r²SCAN+rVV10 run on Be-doped tetragonal (P42/nmc) ZrO₂ with Be on 3.12% of cation sites and compensating vacancies on 1.56% of O sites, zero external stress, random alloy modelled by one Zr₃₁BeO₆₃ SQS (remark: the cell is held, and may deform if free) finished: mean Born effective charge of Be = 2.03 e, mean Born effective charge of Zr = 5.40 e, mean Born effective charge of O = -2.69 e
r²SCAN+rVV10 run on Be-doped m-ZrO₂ (P21/c), 3.12 cat% Be, with 1.56% compensating O vacancies, 0% biaxial strain relative to the polar phase's (001) plane, lowest-energy orientation for this phase, one Zr₃₁BeO₆₃ SQS cell finished: mean Born effective charge of Be = 2.02 e, mean Born effective charge of Zr = 5.27 e, mean Born effective charge of O = -2.63 e
r²SCAN+rVV10 run on polar o-HfO₂ with 6.25% of the cations replaced by Be and 3.12% of the O sites left vacant as compensation, zero external stress, random alloy modelled by one Hf₃₀Be₂O₆₂ SQS finished: mean Born effective charge of Be = 2.02 e, mean Born effective charge of Hf = 5.14 e, mean Born effective charge of O = -2.55 e
r²SCAN+rVV10 run on Zn-substituted wurtzite BeO (8.33% cation-site substitution), zero external stress, random alloy modelled by one Be₄₄Zn₄O₄₈ SQS finished: mean Born effective charge of Be (perpendicular to c) = 1.83 e, mean Born effective charge of Be (along c) = 1.88 e, mean Born effective charge of Zn (perpendicular to c) = 1.87 e, mean Born effective charge of Zn (along c) = 1.98 e, mean Born effective charge of O (perpendicular to c) = -1.83 e, mean Born effective charge of O (along c) = -1.89 e